We ran r2SCAN on r2SCAN+rVV10 geometries on a C atom (in a molecule with no bond to the surface; bonded to H, 2 C and Hf; one of 5 alike) of intact adsorbed HfCp(NMe2)3 on amorphous SiO2 with 4.1 Si-CH3 groups/nm² (surface coverage 0.69 nm⁻²) (remark: one small patch, and a learned potential made the glass) and found that its Q_Bader of C (ground state) is -0.16 e, its Q_Bader of C (final state, incl. core-hole charge) is -1.28 e, its adsorbate's uptake of Bader electrons in response to core ionisation (overstates the charge transfer) is 0.04 and its spread of initial-state C 1s binding-energy shifts over like sites (maximum minus minimum) is 0.07 eV.